Compound; Symmetry; System; Method; Remark; Result; experiment
Cl1 H1 S1 Zr1; R3m; two-dimensional structure, number of layers: 2; HSE06+D3; -; calculated band gap 1.72 eV; -
α-Ga2O3; -; Au substituting for Ga (Au(Ga)), substitution level 1/16; HSE06; -; "calculated widest gap near the Fermi level 2.435 eV; calculated gap between filled and empty levels 2.435 eV; net spin moment of the cell 2 μB; largest spin moment on one atom 0.962 μB"; undoped Ga2O3 (α, corundum, R-3c): band gap = 5.1 eV
ordered In0.5Ga0.5F3; P-31c; neutral Ga-on-In antisite defect (Ga(In)), 48-atom cell, μi = μi(pure element); PBEsol; -; formation energy -0.25 eV; -
Bi1 O2 Pr2; I4/mmm; (101) facet, 11.3 Å thick film; MACE-MPA-0 (machine-learned potential); -; surface energy 0.64 J/m²; -
Ti2Co3Sn2; R3m; Pd substituting for Co (site 3 of 3), 1 in 12; r2SCAN; doubtful: the cells may be in different spin or electronic states, so their differences needn't come from the stated change; substitution energy -0.31 eV; -
Al3 Sc5; C2/m; Ge substituting for Al (Ge(Al)) (next to 12 Sc), substitution level 1/12; r2SCAN; -; density of states within about 0.4 eV of the Fermi level 0.935 states/eV per atom; -
Al1 Mn3 Sc2; R-3m; -; HSE06; -; density of states within about 0.4 eV of the Fermi level 0.535 states/eV per atom; -
Cu2 Rb2 S4 Zr1; C2/m; (010) facet, 3.8 Å thick film; PBEsol; -; ionization potential 3.95 eV; -